Crystal, Space group, Theory, Result
Ca3Mn2Bi2Te2, R-3m, HSE, "computed smallest direct band-gap energy E_g,dir 1.62 eV"
Cs4Rb2Br3Cl3, I4/mmm, r²SCAN+rVV10, volumetric mass density 4.16 g cm⁻³; energy above the convex hull of competing phases 16 meV/atom; cohesive energy 3.26 eV per atom
CaCo2O4, P-6, r²SCAN+U, volumetric mass density 5.59 g cm⁻³
Cs2CaGe4, R3, HSE, heat of formation -0.3 eV per atom